compound & system & method & remark & core-level Mo 3d5/2 binding energy (from the Fermi level, calibrated to one measured line) [eV] & core-level Mo 3d5/2 binding-energy shift (relative to the substrate's own line) [eV] \\
\hline
Mo(110)-(2×1) with 0.5 ML of O in threefold hollow sites & surface Mo atom (bonded to 2 O and 10 Mo, and to N of the adsorbate; 1.1 Å below the adsorbate-free surface's top heavy atom) beside intact adsorbed benzotriazole, 0.89 nm⁻² coverage & RPBE ΔSCF on r2SCAN+rVV10 geometries & its lab check passed, but had no case like this & 228.36 & 0.46 \\